DFT results

[r2SCAN] MoNb12O33 [P1]: electronic permittivity = 5.12, ionic permittivity = 40.1, refractive index = 2.26, birefringence = 0.033, reflectance below the gap = 0.150, electronic polarisability = 88.1 Å³ per formula unit
[r2SCAN] LiTlO2 [I41/amd]: electronic permittivity = 5.93, refractive index = 2.44, birefringence = 0.155, reflectance below the gap = 0.175, electronic polarisability = 7.09 Å³ per formula unit, highest polar longitudinal frequency = 552 cm-1
[r2SCAN and r2SCAN+rVV10] CdCaBaSb2 [Cmc21]: electronic permittivity = 10.6, ionic permittivity = 7.18, refractive index = 3.25, birefringence = 0.090, reflectance below the gap = 0.280, electronic polarisability = 29.8 Å³ per formula unit
[r2SCAN+U and HSE06] NiBiB3O7 [Aem2]: electronic permittivity = 3.91, ionic permittivity = 8.26, refractive index = 1.98, birefringence = 0.050, reflectance below the gap = 0.108, electronic polarisability = 13.0 Å³ per formula unit
[r2SCAN and PBEsol+U] MnCr2Se4 [C2/m]: electronic permittivity = 14.1, ionic permittivity = 5.24, refractive index = 3.76, birefringence = 0.450, reflectance below the gap = 0.336, electronic polarisability = 27.9 Å³ per formula unit
[r2SCAN+U and HSE06] MnGdGe2O7 [Cmme]: electronic permittivity = 3.95, ionic permittivity = 8.07, refractive index = 1.99, birefringence = 0.110, reflectance below the gap = 0.109, electronic polarisability = 15.0 Å³ per formula unit
[r2SCAN and r2SCAN+rVV10] AlInCu2Te4 [I-42m]: electronic permittivity = 9.93, ionic permittivity = 1.94, refractive index = 3.15, birefringence = 0.064, reflectance below the gap = 0.269, electronic polarisability = 40.6 Å³ per formula unit
[HSE06] AuMgF6 [R-3]: electronic permittivity = 2.80, refractive index = 1.67, birefringence = 0.025, reflectance below the gap = 0.064, electronic polarisability = 9.10 Å³ per formula unit
[HSE06] bismuth niobate [C2/c]: electronic permittivity = 5.73, refractive index = 2.39, birefringence = 0.177, reflectance below the gap = 0.169, electronic polarisability = 11.5 Å³ per formula unit
[HSE06] thortveitite-type cadmium pyrovanadate: electronic permittivity = 3.97, refractive index = 1.99, birefringence = 0.035, reflectance below the gap = 0.110, electronic polarisability = 18.4 Å³ per formula unit
[HSE06] MoPO4F [C2/m]: electronic permittivity = 3.35, refractive index = 1.83, birefringence = 0.223, reflectance below the gap = 0.086, electronic polarisability = 9.62 Å³ per formula unit
[r2SCAN] barium cerate [Imma]: electronic permittivity = 4.92, ionic permittivity = 24.9, refractive index = 2.22, birefringence = 0.030, reflectance below the gap = 0.143, electronic polarisability = 11.6 Å³ per formula unit
[r2SCAN and r2SCAN+rVV10] titanium disulfide [R-3m]: electronic permittivity = 14.3, ionic permittivity = 71.7, refractive index = 3.78, birefringence = 1.905, reflectance below the gap = 0.338, electronic polarisability = 12.4 Å³ per formula unit; vs lab value: TiS2 (P-3m1): electronic permittivity = 13.7 (in the basal plane, infrared reflectivity), refractive index = 3.7
[r2SCAN] V2Mg4O9 [P-3c1]: electronic permittivity = 4.56, ionic permittivity = 11.8, refractive index = 2.14, birefringence = 0.018, reflectance below the gap = 0.131, electronic polarisability = 19.3 Å³ per formula unit
[HSE06] Al2MgSe4 [I-4]: electronic permittivity = 4.97, refractive index = 2.23, birefringence = 0.031, reflectance below the gap = 0.145, electronic polarisability = 23.9 Å³ per formula unit
[r2SCAN] CuLuSrS3 [Cmcm]: electronic permittivity = 6.05, ionic permittivity = 8.52, refractive index = 2.46, birefringence = 0.178, reflectance below the gap = 0.178, electronic polarisability = 18.9 Å³ per formula unit